DFT results

crystal	space group	case	theory	remark	E_f [eV]
MnN3Ra	Cmcm	V_Mn^0, 30-atom cell, from the pure elements	r2SCAN	doubtful: it includes the strain energy of another functional's geometry	2.20
Ag5Cu2	C2/m	Ag_Cu^0, 35-atom cell, Cu-rich	PET-OMAD-S (machine-learned potential)	-	-0.02